Computed values

According to PBEsol on HSE06 geometries, a La dopant on a Hf site (La_{Hf}) in ferroelectric orthorhombic hafnium dioxide (charge +2, spin 3/2, about C1 symmetry, nucleus: Hf with 7 O at 2.01 to 2.21 Å, 2.19 Å from the atom with the most spin) (remark: a lower, rearranged state exists; the ground state is unsure; the defect's images may have set the spin's place; the electron may be partly the host's own; the isotropic part lacks core polarization) has an isotropic component of the ¹⁷⁷Hf hyperfine tensor of -8.03 MHz and a ¹⁷⁷Hf anisotropic hyperfine parameter b (A∥ = a + 2b) of -0.15 MHz.